Calculated properties

formula  symmetry  case  method  remark  result
bromellite (BeO)  -  (B_Be + B_Be) complex, charge -2, C1 symmetry, local vibrational mode: the highest of 2, shared by the defect's B and B  PBEsol at r2SCAN's lattice  its lab check passed, but had no case like this  harm. freq. 1382 1/cm
α-cristobalite SiO2(101) with 4.9 single silanols per nm²  -  band of the umbrella of CH3 bonded to C (one mode per cell) at the reacting site before the step O-Hf(NEtMe)(OH)2* + H2O → O-Hf(OH)3* + HNEtMe (earlier: Hf(NEtMe)4 binds at O-H and loses NEtMe as HNEtMe, then H2O replaces the grafted group's NEtMe with OH, releasing HNEtMe (twice)), 1.6 nm² cell  GGA-PBEsol  such values missed their lab check in r2SCAN+rVV10  harm. freq. 1329 1/cm
HfSiO4  I41/amd  N on O's site next to Si on Hf's site, charge 0, Cs symmetry, local vibrational mode: the highest of 3, mainly a stretch of Si-N, in a phonon gap  PBEsol at r2SCAN's lattice  its lab check passed, but had no case like this; may depend on the cell's size and k-points  harm. freq. 810 1/cm
a-InGaZnO4 (6.9 OH/nm²)  -  band of the bend of OH bonded to Ga and In (mixed with the bend of NH bonded to C and Si; the lower in wavenumber of 2 such; one mode per cell) at the reacting site before the step O-SiH2(NHtBu)* + H2O → O-SiH2(OH)* + tBuNH2 (earlier: SiH2(NHtBu)2 binds at O-H and loses NHtBu as tBuNH2), supercell cross-section 1.2 nm²  rev-vdW-DF2  such values missed their lab check in r2SCAN+rVV10; one small patch, and a learned potential made the glass  harm. freq. 669 1/cm
hydroxylated (-111) surface of monoclinic HfO2 with 2.3 terminal OH/nm² and 2.3 bridging OH/nm²  -  band of the bend of OH bonded to two Hf (mixed with the bend of SiH bonded to Hf and two O; the 2nd highest in wavenumber of 4 such; one mode per cell) at the reacting site after the step O-H* + SiH3(NSi2H6) → O-SiH3* + disilazane, supercell cross-section 1.3 nm²  rev-vdW-DF2  such values missed their lab check in r2SCAN+rVV10; the product may have lower forms  harm. freq. 913 1/cm
wurtzite ZnO  P63mc  N on O's site next to S on O's site, charge +2, C1 symmetry, local vibrational mode: the 2nd highest of 4, shared by the defect's S and N, in a phonon gap  r2SCAN meta-GGA  its lab check passed, but had no case like this  harm. freq. 369 1/cm; harmonic wavenumber after ¹⁴N → ¹⁵N isotopic substitution at the defect N atom 364 1/cm; harmonic frequency with ³⁴S substituted for the defect's ³²S 368 1/cm
cubic BN  -  B_i, charge -1, Cs but nearly C2v symmetry, local vibrational mode: the 2nd highest of 3, mostly of atoms other than the defect's B  RPBE at r2SCAN's lattice  -  harm. freq. 1516 1/cm
OH-terminated α-Al2O3(0001) with 15.3 bridging OH nm⁻²  -  band of the antisymmetric C-H stretch of CH2 bonded to C and Ru (2 modes per cell) at the reacting site after the step Ru(dmbd)(CO)3 → Ru(dmbd)(CO)2* + CO (dmbd = 2,3-dimethylbutadiene), supercell cross-section 1.4 nm²  GGA-PBEsol  such values missed their lab check in r2SCAN+rVV10; the product may have lower forms  intensity-weighted ⟨ν̃_harm⟩ 3079 1/cm
m-ZrO2  -  (Si_Zr + Si_Zr) complex, charge 0, C1 symmetry, local vibrational mode: the 3rd highest of 3  HSE06 at r2SCAN's lattice  its lab check passed, but had no case like this  vibrational wavenumber in the harmonic approximation using a cell with 72 sites and a single k point 879 1/cm
2H-WSe2  -  (O_Se + O_Se) complex, 2H polytype, at the measured lattice, charge 0, D3h symmetry, local vibrational mode: the highest of 4, shared by the defect's O and O  HSE06 hybrid DFT  -  harm. freq. 687 1/cm
wurtzite GaN  P63mc  Be on Ga's site next to Si on Ga's site, charge 0, Cs symmetry, local vibrational mode: the highest of 9, mainly a stretch of N-Si  RPBE at r2SCAN's lattice  -  harm. freq. 797 1/cm
OH–Si(111) with one OH on every atop site  -  band of the torsion of OH bonded to Si (2 modes per cell) at the reacting site before the step O-H* + MoO2Cl2 → O-MoO2Cl* + HCl, supercell cross-section 1.2 nm²  rev-vdW-DF2  an idealized termination; less sure, as it couples to atoms that were held  intensity-weighted ⟨ν̃_harm⟩ 332 1/cm
hydroxylated (0001) surface of hexagonal La2O3 with 10.0 OH groups per square nanometer  -  band of the Hf-O stretch of O bonded to Hf and three La (mixed with the La-O stretch of O bonded to Hf and three La; one mode per cell) at the reacting site before the step O-HfCl3* + H2O → O-HfCl2(OH)* + HCl (earlier: HfCl4 binds at O-H and loses Cl as HCl), supercell cross-section 1.2 nm²  r2SCAN+rVV10  such values missed their lab check in r2SCAN+rVV10; one of several forms of this termination  harm. freq. 650 1/cm; vibrational wavenumber in the harmonic approximation with hydrogen exchanged for deuterium 665 1/cm
fully passivated Ge(100)-2×1 with one SH on each dimer atom along one side of the row and one H on each along the other  -  band of the S-H stretch of weakly hydrogen-bonded SH bonded to Ge (3 modes per cell), supercell cross-section 1.3 nm²  rev-vdW-DF2  -  intensity-weighted ⟨ν̃_harm⟩ 2477 1/cm
β-Si3N4(0001) with 6.0 NH2 and 6.0 NH per nm²  -  band of the wag of NH2 bonded to Hf and Si (mixed with the twist of NH2 bonded to Hf and Si; the higher in wavenumber of 2 such; one mode per cell) at the reacting site before the step N-H* + N-Hf(NH2)3* → (N)2Hf(NH2)2* + NH3 (earlier: HfCl4 binds at N-H and loses Cl as HCl, then NH3 replaces the grafted group's Cl with NH2, releasing HCl (three times)), 1.5 nm² cell  rev-vdW-DF2  such values missed their lab check in r2SCAN+rVV10  harm. freq. 949 1/cm
bixbyite Y2O3  -  (Si_Y + F_O) complex, charge +2, C1 symmetry, local vibrational mode: the 2nd highest of 4  r2SCAN meta-GGA  its lab check passed, but had no case like this  harm. freq. 779 1/cm; harmonic frequency with the defect's ²⁸Si replaced by ³⁰Si 767 1/cm
monoclinic Ga2O3  -  (Zn_Ga + N_O) complex, charge +3, at a 4-fold site of Ga and a 3-fold site of O, C1 but nearly Cs symmetry, local vibrational mode: the highest of 2  r2SCAN meta-GGA  its lab check passed, but had no case like this  harm. freq. 1021 1/cm; harmonic wavenumber after ¹⁴N → ¹⁵N isotopic substitution at the defect N atom 1001 1/cm
clean Ir(111) surface  -  band of the antisymmetric deformation of CH3 bonded to N (the higher in wavenumber of 2 such; 2 modes per cell) at the reacting site before the step SiMe3* → SiMe2* + Me* (earlier: SiMe3(NMe2) dissociates at its bond to NMe2), supercell cross-section 1.0 nm²  r2SCAN+rVV10  such values missed their lab check in r2SCAN+rVV10  intensity-weighted ⟨ν̃_harm⟩ 1468 1/cm; vibrational wavenumber in the harmonic approximation with hydrogen exchanged for deuterium 1060 1/cm
rhombohedral LaAlO3  R-3c  interstitial H next to interstitial H, charge 0, Ci symmetry, local vibrational mode: the 2nd highest of 5, a hindered rotation of H2, far from harmonic  PBEsol at r2SCAN's lattice  -  harm. freq. 1732 1/cm
zinc-blende InP  F-43m  O on P's site next to Si on In's site, charge 0, Cs symmetry, local vibrational mode: the 2nd highest of 8, an asymmetric P-Si-P stretch  RPBE at r2SCAN's lattice  -  vibrational wavenumber in the harmonic approximation using a cell with 64 sites and a single k point 442 1/cm
clean Ru(0001) surface  -  loss peak (mostly the C-H stretch of CH3 bonded to N; the highest in wavenumber of 3 such) in the infrared difference spectrum (after less before, reacting groups only, field normal to the surface, 20 cm-1 line width) of the step NMe2* → NMe* + CH3* (earlier: NMe2 is adsorbed alone), supercell cross-section 1.0 nm²  r2SCAN+rVV10  such values missed their lab check in r2SCAN+rVV10; the product may have lower forms  harm. freq. 2983 1/cm
3C-SiC  F-43m  (H_i + V_C) complex, 3C polytype, charge +1, Cs but nearly C2v symmetry, local vibrational mode: the highest of 2, mainly a stretch of Si-H  r2SCAN meta-GGA  rough, as the stretch pulls hard on its neighbours  harm. freq. 1516 1/cm; vibrational wavenumber in the harmonic approximation using a cell with 90 sites and a single k point 1505 1/cm; harmonic wavenumber with deuterium substituted for the hydrogen atom of the defect 1114 1/cm
ordered Hf0.5Zr0.5O2  Pc  (Si_Hf + F_O) complex, polar orthorhombic phase, Hf and Zr in alternate (001) planes, charge +1, at a 3-fold site of O, C1 symmetry, local vibrational mode: the 2nd highest of 3, mainly a stretch of O-Si  r2SCAN meta-GGA  its lab check passed, but had no case like this  harm. freq. 928 1/cm; harmonic frequency with the defect's ²⁸Si replaced by ³⁰Si 916 1/cm; harmonic vibrational frequency with ¹⁸O substituted for ¹⁶O at an O site 1.63 Å from the defect Si atom 906 1/cm
AlN(10-10), with one NH2 on each top Al and one H on each top N  -  band of the rock of NH2 bonded to Al (the lower in wavenumber of 2 such; 2 modes per cell) at the reacting site after the step N-H* + HfCl4 → N-HfCl3* + HCl, 0.9 nm² cell  rev-vdW-DF2  the product may have lower forms; less sure, as it couples to atoms that were held  intensity-weighted ⟨ν̃_harm⟩ 678 1/cm